DFT results

wurtzite AlN, boron incorporated on the aluminum sublattice neighboring carbon incorporated on the nitrogen sublattice, in its lowest form at each charge / HSE06 hybrid DFT (remark: not checked against measurements) / relaxation volume (charge -1, Fermi level at the valence band top): -5.8 Å³ / relaxation volume (charge -1, Fermi level at the conduction band bottom): -12.8 Å³ / slope of the formation energy with tensile biaxial strain in the (001) plane (charge -1, Fermi level at the valence band top): 1 meV/% / slope of the formation energy with tensile strain under uniaxial stress along [100] (charge -1, Fermi level at the valence band top, minimum over orientations): -3 meV/% / slope of the formation energy with tensile strain under uniaxial stress along [100] (charge -1, Fermi level at the valence band top, maximum over orientations): 8 meV/%
4H-SiC (space group P63mc), hydrogen interstitial, in the lowest form on its migration path / DFT (PBEsol) (remark: a rival form or path lies close; not checked against measurements) / relaxation volume (charge +1, Fermi level at the valence band top): 2.0 Å³ / relaxation volume (charge +1, Fermi level at the conduction band bottom): 2.2 Å³
monoclinic HfO2, carbon incorporated on the oxygen sublattice neighboring a vacancy on the oxygen sublattice, in its lowest form at each charge / r2SCAN meta-GGA (remark: not checked against measurements) / relaxation volume (charge 0): 5.4 Å³ / slope of the formation energy with tensile biaxial strain in the (001) plane (charge 0): -42 meV/% / slope of the formation energy with tensile strain under uniaxial stress along [100] (charge 0): -40 meV/%
diamond cubic Si, arsenic at a substitutional site neighboring the vacancy, in the lowest form on its migration path / DFT (PBEsol) (remark: the same calculation in r2SCAN missed its lab check) / relaxation volume (charge -1, Fermi level at the valence band top): -19.2 Å³ / relaxation volume (charge -1, Fermi level at the conduction band bottom): -16.2 Å³
B2 RuAl (space group Pm-3m), Cd on Al's site / RPBE (remark: not checked against measurements) / relaxation volume: 6.9 Å³ / slope of the formation energy with tensile biaxial strain in the (001) plane: -89 meV/% / slope of the formation energy with tensile strain under uniaxial stress along [100]: -30 meV/%
InGaZnO4 (space group P2/m), technetium incorporated on the gallium sublattice, with its cations ordered, in its lowest form at each charge / DD-r2SCAN (remark: not checked against measurements) / relaxation volume (charge +2, Fermi level at the valence band top): 9.6 Å³ / relaxation volume (charge +2, Fermi level at the conduction band bottom): 17.0 Å³
NiAl (space group Pm-3m), iridium incorporated on the aluminum sublattice / r2SCAN meta-GGA / relaxation volume (216-site supercell): 2.0 Å³ / distance from the defect atom to the nearest Ni atom: 2.58 Å / Bader charge of the Ir defect atom: -1.58 e
zinc-blende Si0.5Ge0.5, oxygen interstitial neighboring the oxygen interstitial, an ordered alloy, in its lowest form at each charge / r2SCAN meta-GGA (remark: not checked against measurements) / relaxation volume (charge 0): 20.7 Å³ / slope of the formation energy with tensile biaxial strain in the (001) plane (charge 0, minimum over orientations): -143 meV/% / slope of the formation energy with tensile biaxial strain in the (001) plane (charge 0, maximum over orientations): -141 meV/% / slope of the formation energy with tensile strain under uniaxial stress along [110] (charge 0, minimum over orientations): -131 meV/% / slope of the formation energy with tensile strain under uniaxial stress along [110] (charge 0, maximum over orientations): -7 meV/%
ordered Hf0.5Zr0.5O2 (space group Pc), hydrogen interstitial, an ordered alloy, in its lowest form at each charge / DD-r2SCAN (remark: not checked against measurements) / relaxation volume (charge -1, Fermi level at the valence band top): 3.1 Å³ / relaxation volume (charge -1, Fermi level at the conduction band bottom): 0.9 Å³ / slope of the formation energy with tensile biaxial strain in the (001) plane (charge -1, Fermi level at the valence band top): -20 meV/% / slope of the formation energy with tensile strain under uniaxial stress along [100] (charge -1, Fermi level at the valence band top): 47 meV/%
theta-Al2O3, fluorine incorporated on the oxygen sublattice neighboring a vacancy on the oxygen sublattice, in its lowest form at each charge / HSE06 hybrid DFT (remark: not checked against measurements) / relaxation volume (charge +1, Fermi level at the valence band top): -0.6 Å³ / relaxation volume (charge +1, Fermi level at the conduction band bottom): 6.7 Å³ / slope of the formation energy with tensile biaxial strain in the (001) plane (charge +1, Fermi level at the valence band top): 42 meV/% / slope of the formation energy with tensile strain under uniaxial stress along [100] (charge +1, Fermi level at the valence band top): -18 meV/%
diamond-cubic Ge (space group Fd-3m), As on Ge's site next to interstitial O, in its lowest form at each charge / HSE06 hybrid DFT / relaxation volume (charge +1, Fermi level at the valence band top): 15.5 Å³ / relaxation volume (charge +1, Fermi level at the conduction band bottom): 23.7 Å³ / slope of the formation energy with tensile biaxial strain in the (001) plane (charge +1, Fermi level at the valence band top, minimum over orientations): -96 meV/% / slope of the formation energy with tensile biaxial strain in the (001) plane (charge +1, Fermi level at the valence band top, maximum over orientations): -88 meV/% / slope of the formation energy with tensile strain under uniaxial stress along [110] (charge +1, Fermi level at the valence band top, minimum over orientations): -84 meV/% / slope of the formation energy with tensile strain under uniaxial stress along [110] (charge +1, Fermi level at the valence band top, maximum over orientations): -4 meV/%
α-quartz SiO2 (space group P3221), vacancy on the oxygen sublattice neighboring a vacancy on the oxygen sublattice, in its lowest form at each charge / DD-r2SCAN (remark: not checked against measurements) / relaxation volume (charge -1, Fermi level at the valence band top): -11.1 Å³ / relaxation volume (charge -1, Fermi level at the conduction band bottom): -31.8 Å³
hexagonal GaN, molybdenum incorporated on the gallium sublattice, in its lowest form at each charge / r2SCAN meta-GGA (remark: not checked against measurements) / relaxation volume (charge +1, Fermi level at the valence band top): 5.1 Å³ / relaxation volume (charge +1, Fermi level at the conduction band bottom): 10.8 Å³ / slope of the formation energy with tensile biaxial strain in the (001) plane (charge +1, Fermi level at the valence band top): -154 meV/% / slope of the formation energy with tensile strain under uniaxial stress along [100] (charge +1, Fermi level at the valence band top): -52 meV/%
TaN (space group P-6m2), interstitial carbon diffusion, at rest C takes a site of N and pushes that atom out, at the highest saddle for diffusion within the (001) plane, C next to 3 N and 6 Ta / r2SCAN meta-GGA (remark: rough, from a coarse k-mesh) / relaxation volume: 8.7 Å³
β-Si3N4 (space group P63/m), interstitial Ir, in its lowest form at each charge / DD-r2SCAN (remark: not checked against measurements) / relaxation volume (charge +1, Fermi level at the valence band top): 3.4 Å³ / relaxation volume (charge +1, Fermi level at the conduction band bottom): 5.6 Å³
fluorite-type CoSi2 (space group Fm-3m), Nb on Co's site / r2SCAN meta-GGA (remark: not checked against measurements) / relaxation volume: 13.0 Å³ / slope of the formation energy with tensile biaxial strain in the (001) plane (minimum over orientations): -387 meV/% / slope of the formation energy with tensile biaxial strain in the (001) plane (maximum over orientations): 2 meV/% / slope of the formation energy with tensile strain under uniaxial stress along [100] (minimum over orientations): -121 meV/% / slope of the formation energy with tensile strain under uniaxial stress along [100] (maximum over orientations): 122 meV/%